First-principles data

At the PBEsol level, the (100) surface of CsNaHgTe2 (I-4m2) (9.5 Å film) shows an E_vac − E_CBM of 3.51 eV.
According to PBEsol, Au3Pt(110) (No. 123) (6.1 Å slab) has a N(E) within ~0.2 eV of E_F of 0.469 states/eV per atom.
At the SCAN level, a Ti-for-Al substitution (next to 2 As and 2 P) in Al3PAs2 (No. 44) (on 1 of 15 sublattice sites) shows a total magnetic moment per cell of 1 μB and a max. atomic spin moment m_s of 0.861 μB.
At the r2SCAN+SOC level, a Nb-for-Ge substitution in A15 Mo3Ge (on 1 of 8 sublattice sites) (remark: doubtful: it includes the strain energy of another functional's geometry) shows an energy of substitution of 1.24 eV.
According to PBEsol, Mn2Co3Al (Cmmm) has an E_f of -0.21 eV per atom.
At the HSE06 level, a (001) slab of barium chromate (BaCrO4) (No. 63) (7.9 Å slab) shows an E_vac − E_CBM of 3.66 eV.
According to HSE06, alpha-lithium azide(010) (11.5 Å slab) has a calculated band-gap energy of 5.15 eV.
According to LDA, L12 In3Yb(111) (7.9 Å slab) has a work function Φ of 3.96 eV.